First-principles data

| formula | space group | theory | largest principal refractive index at 1550 nm |
|---|---|---|---|
| orthorhombic VTcN4H4 | Pmma, No. 51 | r²SCAN+rVV10 with the gap of HSE06, with independent particles | 3.43 |